Computed values

| Crystal | Space group | System | Theory | Remark | Result |
|---|---|---|---|---|---|
| Tl₂Cu₂SnSe₄ | C2/m | - | DFT-r2SCAN | - | density of states within about 0.2 eV of the Fermi level 0.241 states/eV per atom |
| CeCo2Si2 | I4/mmm | - | DFT-PBEsol | - | density of states within about 0.2 eV of the Fermi level 1.283 states/eV per atom |
| Rb2CuNiCl6 | P-3m1 | - | DFT-r2SCAN | - | density of states within about 0.2 eV of the Fermi level 0.471 states/eV per atom; largest spin moment on one atom 1.577 μB |
| TiO | P-62m | +1.5% (0001) biaxial strain | HSE03 | - | density of states within about 0.2 eV of the Fermi level 0.084 states/eV per atom |
| W₃Se₄Te₂ | Cm | pressurized to 4.5 GPa | DFT-HSE06 | - | density of states within about 0.2 eV of the Fermi level 0.294 states/eV per atom |
| HfRh₅ | Cmmm | - | DFT-PBEsol | - | density of states within about 0.2 eV of the Fermi level 1.123 states/eV per atom |
| TiRuAs | P-62m | same cell size and shape as TiFeAs | DFT-HSE06 | - | density of states within about 0.2 eV of the Fermi level 0.408 states/eV per atom |
| YCo₂As₂ | I4/mmm | - | DFT-HSE06 | - | density of states within about 0.2 eV of the Fermi level 0.252 states/eV per atom; spin polarisation near the Fermi level -6.05 %; largest spin moment on one atom 1.148 μB |
| Sc₂CS | R-3m | - | DFT (LDA) | - | density of states within about 0.2 eV of the Fermi level 0.072 states/eV per atom |
| ZrTiV₃Ir | R3m | - | DFT-HSE06 | - | density of states within about 0.2 eV of the Fermi level 0.287 states/eV per atom |
| AgInSn | C2/m | +2% uniaxial strain along [001], other dimensions held | DFT-HSE06 | doubtful: it relaxed to a cell whose proportions differ from the given one's by over 8% | density of states within about 0.2 eV of the Fermi level 0.415 states/eV per atom; energy relative to the unstrained cell 1.863 meV/atom; uniaxial stress, positive in tension 1.037 GPa |
| Pt₃Ni | P4/mmm | uniaxial strain ∥ [001]: +0.8% | DFT-r2SCAN | - | density of states within about 0.2 eV of the Fermi level 0.809 states/eV per atom; mean Fermi velocity 4.928 10⁵ m/s; spin polarisation near the Fermi level -29.23 %; largest spin moment on one atom 1.066 μB; energy relative to the unstrained cell 0.542 meV/atom; uniaxial stress, positive in tension 1.507 GPa |
| ScHfIn₄ | F-43m | - | DFT-r2SCAN | - | density of states within about 0.2 eV of the Fermi level 0.458 states/eV per atom |
| Sc₂PSe | Pmmn | +1.5% (001) biaxial strain | PBEsol+SOC | - | density of states within about 0.2 eV of the Fermi level 0.365 states/eV per atom |
| Sr₂CoPd₃Al₄ | P-4m2 | - | DFT-r2SCAN | - | density of states within about 0.2 eV of the Fermi level 0.477 states/eV per atom; spin polarisation near the Fermi level 4.86 %; largest spin moment on one atom 1.494 μB |
| AsTe | Fm-3m | applied [001]–[110] shear of +3.6% | DFT-HSE06 | - | density of states within about 0.2 eV of the Fermi level 0.471 states/eV per atom; mean Fermi velocity 16.34 10⁵ m/s |
| SrPdCuGe₂ | I-4m2 | - | DFT (LDA) | - | density of states within about 0.2 eV of the Fermi level 0.473 states/eV per atom |
| CaCu2Ga | R-3m | - | DFT-HSE06 | - | density of states within about 0.2 eV of the Fermi level 0.336 states/eV per atom; mean Fermi velocity 8.797 10⁵ m/s; shear modulus (Hill average) 31.41 GPa; Young's modulus (Hill average) 79.30 GPa; elastic constant C11 149.5 GPa; elastic constant C12 48.70 GPa |
| Ti₂Co₃Al | P4/mmm | -1.5% (001) biaxial strain | TM | - | density of states within about 0.2 eV of the Fermi level 0.482 states/eV per atom; spin polarisation near the Fermi level 68.74 %; largest spin moment on one atom 1.031 μB |
| TiTa7 | P4/mmm | -1% uniaxial strain along [001] | MS-PBEl | - | density of states within about 0.2 eV of the Fermi level 1.516 states/eV per atom |
| PbSi₄ | Imm2 | - | DFT (LDA) | - | density of states within about 0.2 eV of the Fermi level 0.073 states/eV per atom |
| Al₄N₂AsSb | P3m1 | pressurized to 15 GPa | DFT (LDA) | - | density of states within about 0.2 eV of the Fermi level 0.246 states/eV per atom |
| Zr₂Ir₂GaAl | P-6m2 | - | DFT (LDA) | - | density of states within about 0.2 eV of the Fermi level 0.746 states/eV per atom |
| CsMoSO₆ | P312 | - | SOGGA | - | density of states within about 0.2 eV of the Fermi level 0.255 states/eV per atom; spin polarisation near the Fermi level 12.24 %; largest spin moment on one atom 0.160 μB |